A nanosheet of PtTa₂S₄Se₂ in No. 12 (2L) was studied in r2SCAN+D3(BJ), where its work function equals 5.26 eV.